rev-vdW-DF2 gives the dissociation of adsorbed CH2C(CH2)CHO into adsorbed CH2C(CH2)CO and H on Ru(10-11) a d(C–H) at the transition state for the bond being cleaved of 1.56 angstrom, an absolute value of the transition-state imaginary frequency, frozen slab of 795 cm-1, a net charge on the adsorbate at the saddle point (Bader partitioning) of -0.93 e and a zero-point energy correction to the forward activation energy of -0.09 eV.

rev-vdW-DF2 gives the dissociation of adsorbed CH3CCH into adsorbed CH2CCH and H on Mo(110) a d(C–H) at the transition state for the bond being cleaved of 1.64 angstrom, an absolute value of the transition-state imaginary frequency, frozen slab of 961 cm-1, a net charge on the adsorbate at the saddle point (Bader partitioning) of -1.29 e and a zero-point energy correction to the forward activation energy of -0.16 eV.

rev-vdW-DF2 gives the dissociation of adsorbed CH3CH2CH into adsorbed CH3CH2C and H on Ir(211) a d(C–H) at the transition state for the bond being cleaved of 1.40 angstrom, an absolute value of the transition-state imaginary frequency, frozen slab of 568 cm-1, a net charge on the adsorbate at the saddle point (Bader partitioning) of -0.13 e and a zero-point energy correction to the forward activation energy of -0.12 eV.

rev-vdW-DF2 predicts that the reaction Ni(acac)2* → Ni(CH3C(O)CHC(CH2)O)(acac)* + H* on Si-terminated NiSi2(111) (acac: acetylacetonate) (remark: a lower path, on which other bonds change too, may exist; the barrier may be too low, as DFT didn't follow the whole path) has a d(C–H) at the transition state for the bond being cleaved of 1.74 angstrom, an absolute value of the transition-state imaginary frequency, frozen slab of 499 cm-1, a net charge on the adsorbate at the saddle point (Bader partitioning) of -2.34 e and a zero-point energy correction to the forward activation energy of -0.16 eV.

rev-vdW-DF2 predicts that the reaction CH2CH* → C2H2* + H* on Mo/N-terminated β-Mo2N(001) has a d(C–H) at the transition state for the bond being cleaved of 1.77 angstrom, an absolute value of the transition-state imaginary frequency, frozen slab of 572 cm-1, a net charge on the adsorbate at the saddle point (Bader partitioning) of -1.07 e and a zero-point energy correction to the forward activation energy of -0.09 eV.

rev-vdW-DF2 gives c-[CCH(O)CHCHCHCH]* + O* → c-[CCCH(O)CHCHCH]* + OH* on Rh(211) a d(C–H) at the transition state for the bond being cleaved of 1.42 angstrom, a r(H···O) of the newly forming bond in the transition structure of 1.30 angstrom, an absolute value of the transition-state imaginary frequency, frozen slab of 1621 cm-1, a net charge on the adsorbate at the saddle point (Bader partitioning) of -1.35 e and a zero-point energy correction to the forward activation energy of -0.16 eV.

rev-vdW-DF2 predicts that the elementary step CH2CCCCH2* → CH2CCCCH* + H* at the Co/Si-terminated (110) surface of CoSi2 has a d(C–H) at the transition state for the bond being cleaved of 1.73 angstrom, an absolute value of the transition-state imaginary frequency, frozen slab of 742 cm-1, a net charge on the adsorbate at the saddle point (Bader partitioning) of -2.70 e and a zero-point energy correction to the forward activation energy of -0.12 eV.

rev-vdW-DF2 gives the splitting of surface-bound CH3NH into surface-bound CH2NH and one hydrogen adatom on the silicon/titanium-terminated (131) face of C54 TiSi2 (a-axis shortest, c-axis longest) (remark: the barrier may be too low, as DFT didn't follow the whole path) a d(C–H) at the transition state for the bond being cleaved of 1.82 angstrom, an absolute value of the transition-state imaginary frequency, frozen slab of 186 cm-1, a net charge on the adsorbate at the saddle point (Bader partitioning) of -1.00 e and a zero-point energy correction to the forward activation energy of -0.18 eV.

rev-vdW-DF2 gives H atom transfer from adsorbed CH3N to the Al-terminated θ-CuAl2(001) surface, leaving CH2N* a d(C–H) at the transition state for the bond being cleaved of 2.48 angstrom, an absolute value of the transition-state imaginary frequency, frozen slab of 32 cm-1, a net charge on the adsorbate at the saddle point (Bader partitioning) of -1.72 e and a zero-point energy correction to the forward activation energy of -0.15 eV.

rev-vdW-DF2 predicts that the reaction Ni(dmap)* + O* → Ni(CH3N(CH2)CH2CH(CH3)O)* + OH* on Ni(111) (dmap: 1-dimethylamino-2-propoxide) has a d(C–H) at the transition state for the bond being cleaved of 1.49 angstrom, a r(H···O) of the newly forming bond in the transition structure of 1.18 angstrom, an absolute value of the transition-state imaginary frequency, frozen slab of 1387 cm-1, a net charge on the adsorbate at the saddle point (Bader partitioning) of -0.70 e and a zero-point energy correction to the forward activation energy of -0.21 eV.

rev-vdW-DF2 predicts that the reaction iPr-amd* → CH3CH(CH3)NC(CH3)NC(CH3)CH3* + H* on Co/Si-terminated CoSi(100) (iPr-amd: N,N'-diisopropylacetamidinate) has a d(C–H) at the transition state for the bond being cleaved of 1.60 angstrom, an absolute value of the transition-state imaginary frequency, frozen slab of 708 cm-1, a net charge on the adsorbate at the saddle point (Bader partitioning) of -0.87 e and a zero-point energy correction to the forward activation energy of -0.16 eV.

rev-vdW-DF2 predicts that the reaction W(C6H6)2* + O* → W(cyclo[CCHCHCHCHCH])(C6H6)* + OH* on W(110) has a d(C–H) at the transition state for the bond being cleaved of 1.45 angstrom, a r(H···O) of the newly forming bond in the transition structure of 1.18 angstrom, an absolute value of the transition-state imaginary frequency, frozen slab of 1314 cm-1, a net charge on the adsorbate at the saddle point (Bader partitioning) of -1.62 e and a zero-point energy correction to the forward activation energy of -0.12 eV.